Simulation summary

1. strontianite (SrCO3) in Pnma, lattice fixed to that of CaCO3: PBE harmonic average of the effective mass of holes over crystal directions 2.165 mₑ
2. antifluorite Mg2Pb, under 2 GPa: mBJ (remark: doubtful: the gap is so narrow that the bands may be inverted) harmonic average of the effective mass of holes over crystal directions 0.111 mₑ; vs experimental value: Mg2Pb (Fm-3m) at ambient pressure: hole mass 0.35 m_e
3. Al1 Ca1 La1 O4 in I4mm: PBEsol harmonic average of the effective mass of holes over crystal directions 1.385 mₑ
4. Ca2 O6 Pb1 Ti1 in P4/mmm: r2SCAN (remark: doubtful) harmonic average of the effective mass of holes over crystal directions 0.519 mₑ